Computed values

According to harmonic transition-state theory on rev-vdW-DF2, the reaction CoH(PF3)4* → Co(PF3)4* + H* on Si-terminated CoSi2(111) precovered with 6.1 Co per nm² (1.49 nm² cell) (remark: this method missed its lab check on clean surfaces' barriers; an adsorbed state may be short-lived; the barrier may be far too high, as the path may not begin at the reactant's lowest pose; the program warned about an electronic state; only an estimate, as no saddle converged; may be too fast, as any rise to the separated fragments isn't counted) has a log10(k$_{1}$/s⁻¹), forward step, T = 200 °C of 8.2, a log10(k$_{1}$/s⁻¹), forward step, T = 300 °C of 8.7 and a log10(k$_{1}$/s⁻¹), forward step, T = 400 °C of 9.1.
At the harmonic transition-state theory on rev-vdW-DF2 level, the reaction RuCp2* → Ru(Cp)* + (Cp)* on Al-terminated RuAl(100) precovered with 3.1 CH3CH(CH2)CH3 per nm² (cell cross-section 1.61 nm^2) (remark: this method missed its lab check on clean surfaces' barriers; DFT didn't follow the whole path; may be too fast, as any rise to the separated fragments isn't counted) shows a log10(k$_{1}$/s⁻¹), forward step, T = 200 °C of -16.7, a log10(k$_{1}$/s⁻¹), forward step, T = 300 °C of -11.5, a log10(k$_{1}$/s⁻¹), forward step, T = 400 °C of -7.9 and a decadic logarithm of the reactive sticking coefficient at 300 °C in the absence of blocking by the layer of -23.2.
According to harmonic transition-state theory on rev-vdW-DF2, the dissociation of adsorbed HCOOH into adsorbed COOH and H on Mo(321) with 2.4 preadsorbed Cp ligands per nm² (cell cross-section 1.67 nm^2) (remark: this method missed its lab check on clean surfaces' barriers; the layer has a lower arrangement that the search missed; the barrier may be far too high, as the path may not begin at the reactant's lowest pose) has a log10(k$_{1}$/s⁻¹), forward step, T = 200 °C of 7.0, a log10(k$_{1}$/s⁻¹), forward step, T = 300 °C of 8.1, a log10(k$_{1}$/s⁻¹), forward step, T = 400 °C of 8.8 and a log10 of the reverse reaction rate per site in s⁻¹ at unit coverages and 300 °C of 4.5.
According to harmonic transition-state theory on r2SCAN+rVV10//rev-vdW-DF2, *CH$_{2}$CHCH(CH$_{2}$)O → *CH$_{2}$CCH(CH$_{2}$)O + *H over Ir(100) (remark: the same calculation in rev-vdW-DF2 missed its lab check on barriers) has a log10(k$_{1}$/s⁻¹), forward step, T = 200 °C of 9.2, a log10(k$_{1}$/s⁻¹), forward step, T = 300 °C of 9.9, a log10(k$_{1}$/s⁻¹), forward step, T = 400 °C of 10.4 and a log10 of the reverse reaction rate per site in s⁻¹ at unit coverages and 300 °C of 7.2.
According to harmonic transition-state theory on RPBE//rev-vdW-DF2, Co(CH$_{2}$CHCH$_{2}$)(CO)$_{3}$* + H* → Co(CO)$_{3}$* + CH$_{3}$CHCH$_{2}$* on Co(0001) (remark: a ligand is bound by another atom than usual) has a log10 k$_{fwd}$ (s⁻¹ per site, unit coverages) at 200 °C of 1.4, a log10 k$_{fwd}$ (s⁻¹ per site, unit coverages) at 300 °C of 3.6, a log10 k$_{fwd}$ (s⁻¹ per site, unit coverages) at 400 °C of 5.1 and a log10 of the reverse reaction rate per site in s⁻¹ at unit coverages and 300 °C of 0.0.
According to harmonic transition-state theory on rev-vdW-DF2, the dissociation of adsorbed SiCl$_{3}$I into adsorbed SiCl$_{3}$ and I on Ni/Si-terminated NiSi(010) (b < a < c setting) (remark: this method missed its lab check on barriers) has a log10(k$_{1}$/s⁻¹), forward step, T = 200 °C of 9.5, a log10(k$_{1}$/s⁻¹), forward step, T = 300 °C of 10.0, a log10(k$_{1}$/s⁻¹), forward step, T = 400 °C of 10.4, a log10 of the reverse reaction rate per site in s⁻¹ at unit coverages and 300 °C of -2.6 and a log10 of the reaction probability per incident gas molecule at 300 °C of -1.6.
According to harmonic transition-state theory on RPBE//rev-vdW-DF2, *N(CH$_{3}$)$_{2}$ → *CH$_{3}$NCH$_{2}$ + *H over Pt(111) has a log10(k$_{1}$/s⁻¹), forward step, T = 200 °C of 10.9, a log10(k$_{1}$/s⁻¹), forward step, T = 300 °C of 11.3, a log10(k$_{1}$/s⁻¹), forward step, T = 400 °C of 11.7 and a log10 of the reverse reaction rate per site in s⁻¹ at unit coverages and 300 °C of 7.7.
According to harmonic transition-state theory on optB88-vdW//rev-vdW-DF2, *(CH3)2NNH2 → *CH3N(CH2)NH2 + *H on CH2CHCH2*-precovered Ru(0001), 2.9 CH2CHCH2* nm⁻² (surface cell area 1.02 nm²) (remark: the same calculation in rev-vdW-DF2 missed its lab check on clean surfaces' barriers; may be too fast, as any rise to the separated fragments isn't counted) has a log10(k$_{1}$/s⁻¹), forward step, T = 200 °C of 5.0, a log10(k$_{1}$/s⁻¹), forward step, T = 300 °C of 6.4 and a log10(k$_{1}$/s⁻¹), forward step, T = 400 °C of 7.3.
According to harmonic transition-state theory on rev-vdW-DF2, the reaction Hf(N(CH3)2)3(NH3)(Cp)* → Hf(N(CH3)2)3(NH2)(Cp)* + H* on Hf/N-terminated HfN(100) (remark: this method missed its lab check on barriers; a much lower path may exist) has a log10(k$_{1}$/s⁻¹), forward step, T = 200 °C of -3.4, a log10(k$_{1}$/s⁻¹), forward step, T = 300 °C of -0.7, a log10(k$_{1}$/s⁻¹), forward step, T = 400 °C of 1.2 and a log10 of the reverse reaction rate per site in s⁻¹ at unit coverages and 300 °C of -15.0.
According to harmonic transition-state theory on rev-vdW-DF2, *SiHBr$_{3}$ → *SiHBr$_{2}$ + *Br on Mo$_{5}$Si$_{3}$(110) (Si-terminated) (remark: this method missed its lab check on barriers) has a log10(k$_{1}$/s⁻¹), forward step, T = 200 °C of 8.8, a log10(k$_{1}$/s⁻¹), forward step, T = 300 °C of 9.5, a log10(k$_{1}$/s⁻¹), forward step, T = 400 °C of 9.9, a log10 of the reverse reaction rate per site in s⁻¹ at unit coverages and 300 °C of -9.4 and a log10 of the reaction probability per incident gas molecule at 300 °C of -2.8.
According to harmonic transition-state theory on rev-vdW-DF2, the surface reaction BF(ads) → B(ads) + F(ads) on Rh(100) (remark: this method missed its lab check on barriers) has a log10(k$_{1}$/s⁻¹), forward step, T = 200 °C of -5.3, a log10(k$_{1}$/s⁻¹), forward step, T = 300 °C of -2.1, a log10(k$_{1}$/s⁻¹), forward step, T = 400 °C of 0.1 and a log10 of the reverse reaction rate per site in s⁻¹ at unit coverages and 300 °C of 6.3.
At the harmonic transition-state theory on RPBE//rev-vdW-DF2 level, the reaction SiH2I2* → SiH2I* + I* on Si-terminated NbSi2(10-12) precovered with 16.3 F per nm² (1.53 nm² cell) (remark: the surface itself rearranges; it may split as it lands; the layer has a lower arrangement that the search missed; the layer rearranges into a higher form than its reference, and a lower one may exist; may include a further rebuilding of the surface; only an estimate, as no saddle converged; the reactant is unbound in this method, so this means little) shows a log10(k$_{1}$/s⁻¹), forward step, T = 200 °C of -17.0, a log10(k$_{1}$/s⁻¹), forward step, T = 300 °C of -11.8 and a log10(k$_{1}$/s⁻¹), forward step, T = 400 °C of -8.0.
According to harmonic transition-state theory on r2SCAN+rVV10//rev-vdW-DF2, the reaction Ni(iPr-dad)2* → Ni(iPr-dad)* + iPr-dad* on Al/Ni-terminated NiAl(110) precovered with 4.9 C2H5 per nm² (1.64 nm² cell, iPr-dad: 1,4-diisopropyl-1,4-diazabutadiene) (remark: the same calculation in rev-vdW-DF2 missed its lab check on clean surfaces' barriers; a lower path may have been missed; may be too fast, as any rise to the separated fragments isn't counted) has a log10(k$_{1}$/s⁻¹), forward step, T = 200 °C of -12.6, a log10(k$_{1}$/s⁻¹), forward step, T = 300 °C of -8.0, a log10(k$_{1}$/s⁻¹), forward step, T = 400 °C of -4.8 and a decadic logarithm of the reactive sticking coefficient at 300 °C in the absence of blocking by the layer of -21.2.
At the harmonic transition-state theory on r2SCAN+rVV10//rev-vdW-DF2 level, the reaction Si3H8* → SiH3SiHSiH3* + H* on Si-terminated Mo3Si(110) precovered with 7.4 Br per nm² (1.35 nm² cell) (remark: the same calculation in rev-vdW-DF2 missed its lab check on clean surfaces' barriers; it may split as it lands; the saddle has no imaginary mode on a rigid slab) shows a log10(k$_{1}$/s⁻¹), forward step, T = 200 °C of -1.1, a log10(k$_{1}$/s⁻¹), forward step, T = 300 °C of 0.8 and a log10(k$_{1}$/s⁻¹), forward step, T = 400 °C of 2.1.
According to harmonic transition-state theory on r2SCAN+rVV10//rev-vdW-DF2, NH$_{3}$* → NH$_{2}$* + H* on I-precovered Al/Co-terminated CoAl(110) (3.3 I/nm²) (cell cross-section 0.91 nm^2) (remark: the same calculation in rev-vdW-DF2 missed its lab check on clean surfaces' barriers; the slab's lower magnetic state isn't used) has a log10(k$_{1}$/s⁻¹), forward step, T = 200 °C of 4.8, a log10(k$_{1}$/s⁻¹), forward step, T = 300 °C of 6.2, a log10(k$_{1}$/s⁻¹), forward step, T = 400 °C of 7.1 and a log10 of the reverse reaction rate per site in s⁻¹ at unit coverages and 300 °C of -0.6.
According to harmonic transition-state theory on optB88-vdW//rev-vdW-DF2, *HCHO → *CH$_{2}$ + *O on Ni$_{2}$Al$_{3}$(10-11) (Al-terminated) (remark: the same calculation in rev-vdW-DF2 missed its lab check on barriers) has a log10(k$_{1}$/s⁻¹), forward step, T = 200 °C of 5.8, a log10(k$_{1}$/s⁻¹), forward step, T = 300 °C of 7.2, a log10(k$_{1}$/s⁻¹), forward step, T = 400 °C of 8.2, a log10 of the reverse reaction rate per site in s⁻¹ at unit coverages and 300 °C of -8.7 and a log10 of the reaction probability per incident gas molecule at 300 °C of 0.0.
According to harmonic transition-state theory on rev-vdW-DF2, the reaction Rh(CH2CHCH2)(CO)2* → Rh(CH2CHCH)(CO)2* + H* on Al/Rh-terminated RhAl(110) precovered with 4.0 C2H5 per nm² (1.01 nm² cell) (remark: this method missed its lab check on clean surfaces' barriers; the layer rearranges into a higher form than its reference, and a lower one may exist; the barrier may be too high, as the path starts above the reactants' lowest state; may be too fast, as any rise to the separated fragments isn't counted) has a log10(k$_{1}$/s⁻¹), forward step, T = 200 °C of -0.5, a log10(k$_{1}$/s⁻¹), forward step, T = 300 °C of 1.9 and a log10(k$_{1}$/s⁻¹), forward step, T = 400 °C of 3.5.
At the harmonic transition-state theory on r2SCAN+rVV10//rev-vdW-DF2 level, the reaction Zr(CH3)* + H* → Zr* + CH4* on Si-terminated ZrSi2(021) (axes c < a < b) (remark: the same calculation in rev-vdW-DF2 missed its lab check on barriers; only an estimate, as no saddle converged) shows a log10 k$_{fwd}$ (s⁻¹ per site, unit coverages) at 200 °C of 1.1, a log10 k$_{fwd}$ (s⁻¹ per site, unit coverages) at 300 °C of 3.0, a log10 k$_{fwd}$ (s⁻¹ per site, unit coverages) at 400 °C of 4.4 and a log10 of the reverse reaction rate per site in s⁻¹ at unit coverages and 300 °C of 6.6.
According to harmonic transition-state theory on RPBE//rev-vdW-DF2, the reaction Si(CH3)2(OCH(CH2N(CH3)2)(CH3))* → dmap* + Si(CH3)2* on Ni(111) (dmap: 1-dimethylamino-2-propoxide) has a log10(k$_{1}$/s⁻¹), forward step, T = 200 °C of 4.6, a log10(k$_{1}$/s⁻¹), forward step, T = 300 °C of 6.1, a log10(k$_{1}$/s⁻¹), forward step, T = 400 °C of 7.2 and a log10 of the reverse reaction rate per site in s⁻¹ at unit coverages and 300 °C of 5.4.
According to harmonic transition-state theory on RPBE//rev-vdW-DF2, Ti(C$_{6}$H$_{6}$)$_{2}$(NH$_{3}$)* → Ti(C$_{6}$H$_{6}$)(NH$_{3}$)* + C$_{6}$H$_{6}$* on N/Ti-terminated TiN(100) (remark: the path may rise further; only an estimate, as no saddle converged) has a log10(k$_{1}$/s⁻¹), forward step, T = 200 °C of 3.4, a log10(k$_{1}$/s⁻¹), forward step, T = 300 °C of 5.0, a log10(k$_{1}$/s⁻¹), forward step, T = 400 °C of 6.1 and a log10 of the reverse reaction rate per site in s⁻¹ at unit coverages and 300 °C of 2.1.
According to harmonic transition-state theory on RPBE//rev-vdW-DF2, bond cleavage in Si$_{3}$H$_{8}$* giving SiH$_{3}$SiHSiH$_{3}$* + H* on Si-terminated C54-TiSi$_{2}$(111) after preadsorption of 15.4 F atoms nm⁻² (cell cross-section 1.36 nm^2) (remark: the surface itself rearranges; the layer rearranges into a lower form than its reference; an adsorbed state may be short-lived; it may split as it lands; the layer has a lower arrangement that the search missed; counts from the reactant's rearranged layer; the top may be too high, as its layer is in a higher form than the reactant's; may include a further rebuilding of the surface; the reactant is unbound in this method, so this means little) has a log10(k$_{1}$/s⁻¹), forward step, T = 200 °C of -18.6, a log10(k$_{1}$/s⁻¹), forward step, T = 300 °C of -13.3 and a log10(k$_{1}$/s⁻¹), forward step, T = 400 °C of -9.5.
At the harmonic transition-state theory on rev-vdW-DF2 level, the reaction TiCpCl3* → Ti(cyclo[CCHCHCHCH])Cl3* + H* on Al-terminated γ-TiAl(110) precovered with 6.6 H per nm² (cell cross-section 1.37 nm^2) (remark: this method missed its lab check on clean surfaces' barriers; the layer rearranges into a lower form than its reference; the layer has a lower arrangement that the search missed; counts from the reactant's rearranged layer; the top may be too high, as its layer is in a higher form than the reactant's; may be too fast, as any rise to the separated fragments isn't counted) shows a log10(k$_{1}$/s⁻¹), forward step, T = 200 °C of 0.5, a log10(k$_{1}$/s⁻¹), forward step, T = 300 °C of 2.6 and a log10(k$_{1}$/s⁻¹), forward step, T = 400 °C of 4.0.
At the harmonic transition-state theory on rev-vdW-DF2 level, the reaction RhF6* + H* → RhF5* + HF* on Si-terminated MnP-type RhSi(011) (axes b < a < c) precovered with 12.6 H per nm² (cell cross-section 1.58 nm^2) (remark: this method missed its lab check on clean surfaces' barriers; it may split as it lands; the layer rearranges into a higher form than its reference, and a lower one may exist; only an estimate, as no saddle converged; may be too fast, as any rise to the separated fragments isn't counted) shows a log10 k$_{fwd}$ (s⁻¹ per site, unit coverages) at 200 °C of -0.9, a log10 k$_{fwd}$ (s⁻¹ per site, unit coverages) at 300 °C of 1.7 and a log10 k$_{fwd}$ (s⁻¹ per site, unit coverages) at 400 °C of 3.4.
At the harmonic transition-state theory on rev-vdW-DF2 level, the surface step HfCl$_{4}$* + SiCl$_{3}$* → HfCl$_{3}$* + SiCl$_{4}$* at the Si-terminated (210) surface of HfSi (axes b < c < a) (remark: this method missed its lab check on barriers; further bonds break past the saddle) shows a log10 k$_{fwd}$ (s⁻¹ per site, unit coverages) at 200 °C of -11.0, a log10 k$_{fwd}$ (s⁻¹ per site, unit coverages) at 300 °C of -6.5, a log10 k$_{fwd}$ (s⁻¹ per site, unit coverages) at 400 °C of -3.4 and a log10 of the reverse reaction rate per site in s⁻¹ at unit coverages and 300 °C of 13.1.